DFT results

Q: What does EAM (force field) give for the tetragonal CuPt5(1 1 0) surface [P4/mmm] (film thickness 3.9 Å)?
A: The E_surf is 2.39 J/m^2.

Q: What does MACE-MPA-0 (machine-learned potential) give for the (110) surface of Y8FeGa2 [C2/m] (4.8 Å film)?
A: The E_surf is 0.83 J/m^2.

Q: What does HSE give for the tetragonal At2Cl2Cs2Sn(1 0 0) surface [I4/mmm] (film thickness 11.1 Å)?
A: The E_surf is 0.11 J/m^2.

Task: estimate the LDA result for the tetragonal FeNi5(1 1 0) surface [P4/mmm] (film thickness 6.9 Å) (remark: doubtful: it includes the strain energy of another functional's geometry).
Answer: E_surf 3.14 J/m^2